DFT results

We ran r²SCAN on alpha-lithium uranyl phosphate and found that its valence-band separation E_v1 − E_v2 is 0.02 eV. We ran r²SCAN on Zr2Ir2BiAs (space group Pm) and found that its valence-band separation E_v1 − E_v2 is 0.00 eV. We ran r²SCAN on RhPSe (space group Pmn2_1) and found that its valence-band separation E_v1 − E_v2 is 0.45 eV. We ran r²SCAN on Tl2AgIn3F12 (space group R-3m) and found that its valence-band separation E_v1 − E_v2 is 0.00 eV. We ran r²SCAN on Ti2RhIrAs2 (space group Pm) and found that its valence-band separation E_v1 − E_v2 is 0.00 eV. We ran r2SCAN+rVV10 on C4H5FO2 (space group P21/c) and found that its valence-band separation E_v1 − E_v2 is 0.00 eV. When YAg(SO4)2 (space group R-3) is calculated with r²SCAN, the valence-band separation E_v1 − E_v2 is 0.00 eV. We ran r²SCAN on Zn2P2O7 (space group C2) and found that its valence-band separation E_v1 − E_v2 is 0.13 eV. We ran r2SCAN+rVV10 on NH4NO3 phase II and found that its valence-band separation E_v1 − E_v2 is 0.00 eV. When C16H17ClO6 (space group C2) is calculated with r2SCAN+rVV10, the valence-band separation E_v1 − E_v2 is 0.01 eV. We ran r²SCAN on indium orthoniobate (space group C2/m) and found that its valence-band separation E_v1 − E_v2 is 0.05 eV. We ran r²SCAN on K3Nb3O6(BO3)2 (space group P-62m) and found that its valence-band separation E_v1 − E_v2 is 0.00 eV. We ran r2SCAN+rVV10 on Tl2O (space group R-3m) and found that its valence-band separation E_v1 − E_v2 is 0.72 eV. We ran r2SCAN+rVV10 on AlSe (space group R-3m) and found that its valence-band separation E_v1 − E_v2 is 1.49 eV. We ran r2SCAN+rVV10 on K2DyHoSe4 (space group P2/m) and found that its valence-band separation E_v1 − E_v2 is 0.00 eV. When Na3P (space group P63cm) is calculated with r²SCAN, the valence-band separation E_v1 − E_v2 is 0.00 eV.